First-principles data

According to r2SCAN, silicon (space group C2/m, No. 12) has a magnetic moment of 0.00 Bohr magnetons per atom.